Simulation summary

GGA-PBE gives rhombohedral GaLaO3 in R-3c (-0.75% uniaxial strain along [0001]) a mean electron effective mass of 0.48 m_e.
DFT-LDA gives MgZnO2 in C2/m (-3.6% uniaxial strain along [100]) a mean electron effective mass of 0.28 m_e.
GGA-PBE gives In3Ga3Al2N8 (indium gallium aluminum nitride) in Cm a mean electron effective mass of 0.12 m_e.
GGA-PBEsol gives defect chalcopyrite HgGa2S4 in I-4 (+1% uniaxial strain along [001]) a mean electron effective mass of 0.18 m_e.
LAK predicts that AlCu2InO4 (aluminum copper indium oxide) in P2/m has a mean electron effective mass of 0.56 m_e.
PBEsol+SOC gives Mg4As2S in P-6m2 a mean electron effective mass of 0.13 m_e.
GFN1-xTB (tight binding) gives PbSi7C8 in P3m1 a mean electron effective mass of 0.53 m_e.
rev-vdW-DF2 gives ordered W0.5Mo0.5O3 in P21/m (+3% biaxial strain in the (001) plane) a mean electron effective mass of 0.82 m_e.